| compound | symmetry | system | theory | lowest optical phonon at the zone centre (negative if imaginary) [cm⁻¹] |
|---|---|---|---|---|
| Al$_6$PAs$_2$Sb$_3$ | No. 156 | - | DFT (LDA) | 35.93 |
| PaCl4 | I41/amd | - | DFT-PBEsol | 25.90 |
| Ca$_3$SiSe | No. 74 | -1% biaxial strain in the (001) plane | DFT-r2SCAN | -67.94 |
| CuPt-ordered In$_{0.5}$Ga$_{0.5}$P | - | - | RPBE+D3 | 60.99 |
| Co$_3$ScP$_2$ | No. 191 | - | PET-OMat-S (machine-learned potential) | 109.3 |
| MoCr$_4$N$_5$ | No. 187 | - | PET-OMat-S (machine-learned potential) | 90.74 |
| PtSe2 | - | sheet, +1.5% biaxial strain in its plane | PET-OMat-S (machine-learned potential) | 166.8 |
| TaGdO$_4$ | No. 13 | - | DFT-PBE | 96.75 |